{"compound": "monoclinic Ge5SnSTeSe4", "space_group": "No. 8", "method": "DFT-PBEsol", "remark": "doubtful: the gap is so narrow that the bands may be crossed or inverted", "calculated electronic band gap [eV]": 0.07}
{"compound": "monoclinic C4H12Ag2N4O8Pt", "space_group": "No. 14", "system": "at 1 GPa", "method": "HSE06+D3", "calculated electronic band gap [eV]": 2.82}
{"compound": "monoclinic In3PAsSb", "space_group": "No. 6", "method": "DFT-r2SCAN", "calculated electronic band gap [eV]": 0.00}
{"compound": "hexagonal ScCr2B6", "space_group": "No. 191", "method": "DFT-HSE06", "calculated electronic band gap [eV]": 0.00}